DFT results

When triclinic NaC₉H₇O₇ (P1̄) (ε_[001] = -0.5%, uniaxial) is calculated with DFT-LDA (remark: doubtful), the mean electron mass is 8.41 electron masses.